Calculated properties

compound  space group  case  method  remark  result
bare NiAl(110)  -  reaction [C6H6N]* + Hf(NMe2)4 → NMe2* + [C6H6N]Hf(NMe2)3 (Hf(NMe2)4 = tetrakis(dimethylamido)hafnium) at a full inhibitor layer of aniline (bound by aniline → C6H6N* + ½ H2; 4.3 per nm²), less one molecule per cell,, 0.92 nm² cell  r2SCAN+rVV10  not checked against measurements; from a constrained structure, not a true saddle  saddle-point energy relative to the isolated reactants 1.28 eV
hydroxylated α-Al2O3(0001) surface with 15.3 bridging OH groups per nm²  -  loss peak (mostly the O-H stretch of OH bonded to two Al; the lower in wavenumber of 2 such) in the infrared difference spectrum (after less before, reacting groups only, field normal to the surface, 20 cm-1 line width) of the step O-H* + SiMe3(NMe2) → O-SiMe3* + HNMe2, lateral cell size 1.4 nm²  r2SCAN+rVV10  not checked against measurements; the product may have lower forms  per-cell reduction in infrared intensity IIR, from peak height as a single-line equivalent 7.1 km/mol
monoclinic HfO2 (P21/c) alloyed with Te at 12.5% of the metal sites  -  stress-free, Hf28Te4O64 SQS supercell, one configuration  r2SCAN+rVV10  not checked against measurements  short lattice constant of the pseudocubic cell 5.142 angstrom; intermediate pseudo-cubic cell parameter 5.178 angstrom; long-axis lattice parameter of the pseudocubic cell 5.346 angstrom
hexagonal Hf  P63/mmc  slip by 1/3[-1-123] on the (11-22) plane  PBEsol on r2SCAN geometries  not checked against measurements  unstable stacking energy, atoms relaxed only perpendicular to the fault plane 1245 mJ/m²